| Formula | Space group | System | Method | Remark | Result |
|---|---|---|---|---|---|
| Cu | Fm-3m | randomly placed Zr atoms on Cu sites, 12.0 per 100 lattice sites, atoms at rest, averaged over directions | LDA + Kubo-Greenwood on PBEsol geometries | - | residual resistivity 113 μΩ cm; residual resistivity per defect concentration 9.4 μΩ cm per % of sites |
| amorphous InGaZnO_x (In/Ga/Zn molar ratio 1/4/1) | - | H atom (of a hydroxyl; nearest O at 1.022 and 1.52 Å; its O has Ga at 1.91 Å (which has 5 O), In at 2.22 Å (5 O), Ga at 2.30 Å (5 O)) at interstitial H (charge +1; as a hydroxyl; nearest metals Ga at 2.3 Å, In at 2.5 Å, In at 2.5 Å, Ga at 2.6 Å and Ga at 2.8 Å) | HSE06 on r2SCAN geometries | such values missed their lab check, which had only other elements; a learned potential made the glass | quadrupole coupling C_Q of ²H 0.142 MHz; field-gradient asymmetry η 0.13 |
| elemental silicon (Si) | No. 227 | Cu dopant on the Si lattice site at the Shockley partial with 30° between its line and Burgers vector, Burgers vector 1/6⟨112⟩, line along ⟨110⟩, glide plane (111), core structure: glide set, with its core atoms paired along the line, one defect per 15.4 Å of line | r2SCAN | - | distance from Cu to its nearest atom (in the bulk, charge -1) 2.28 Å; Löwdin charge of Cu (in the bulk, charge -1) 0.78 e |
| SiH(CH3)3 adsorbed on Ru(0001) precovered with 11.8 F per nm² | - | 1.02 nm² cell | rev-vdW-DF2 | - | net Bader charge on the adsorbate 0.40 e; work function change on adsorption -1.14 eV; highest harmonic wavenumber of the adsorbate 3074 cm-1 |